With r2SCAN on HSE06 geometries, we obtain for Ga on the Zr site next to C on the O site in monoclinic ZrO$_2$ (P2$_1$/c) (charge +2, spin 1/2, on the O site with 3 Zr at a mean 2.09 Å, about C1 symmetry, nucleus: Zr with 7 O at 2.05 to 2.28 Å, 3.11 Å from the atom with the most spin) (remark: the isotropic part lacks core polarization; in a test radical the isotropic part was over 25% off the all-electron value) a ⁹¹Zr anisotropic hyperfine coupling constant b (A∥ = a + 2b) of -1.55 MHz.